{"formula": "Ne–Na pair (neutral atoms, isolated)", "case": "for the lowest state found, signed by the polarity of the sodium end", "xc": "scalar-relativistic r²SCAN", "μ(R = 0.1 Å) [D]": 0.74, "μ(R = 0.125 Å) [D]": -0.15, "μ(R = 0.15 Å) [D]": -0.29, "μ(R = 0.2 Å) [D]": -0.33, "μ(R = 0.25 Å) [D]": -0.34, "μ(R = 0.3 Å) [D]": 0.00}
{"formula": "gaseous In(NMe2)2", "case": "name: bis(dimethylamido)indium", "xc": "ωB97M-V without VV10//ωB97X-D3(BJ)", "μ_tot [D]": 0.49}
{"formula": "gaseous [WI5]2", "xc": "PBE0-D3(BJ)", "remark": "a ground state's spin is unsure", "dipole moment of the molecule, μ [D]": 0.00, "ε_HOMO [eV]": -6.70, "theoretical HOMO–LUMO gap [eV]": 1.88, "zero-point vibrational energy [kJ mol⁻¹]": 18.2, "standard absolute molar entropy, 298 K [J/(mol K)]": 760, "harmonic IR peak position of the most intense band [cm^-1]": 189}
{"formula": "gaseous SiI3N(CH3)2", "xc": "PBE0-D3(BJ)", "magnitude of the electric dipole moment, μ [D]": 2.24, "ε_HOMO [eV]": -7.10, "theoretical HOMO-LUMO gap [eV]": 5.29, "ZPE [kJ mol⁻¹]": 226.4, "S⦵ at 298 K [J/(mol K)]": 464}
{"formula": "gaseous RhH(CO)2", "xc": "ωB97X-D3(BJ)", "μ_tot [D]": 1.56}
{"formula": "gaseous InCl(NH2)", "case": "name: amidochloroindium", "xc": "ωB97M-V without VV10//ωB97X-D3(BJ)", "μ_tot [D]": 3.21}
{"formula": "gaseous OsH(O)3(BH2O)", "xc": "ωB97X-D3(BJ)", "μ_tot [D]": 1.30}
{"formula": "an isolated pair of neutral K and Pd atoms", "case": "lowest electronic state found, positive if the Pd end is positive", "xc": "scalar-relativistic r²SCAN", "μ(R = 1.2 Å) [D]": -2.32, "μ(R = 1.3 Å) [D]": -3.11, "μ(R = 1.4 Å) [D]": -3.84, "μ(R = 1.5 Å) [D]": -4.44, "μ(R = 1.6 Å) [D]": -4.92, "μ(R = 1.8 Å) [D]": -5.52}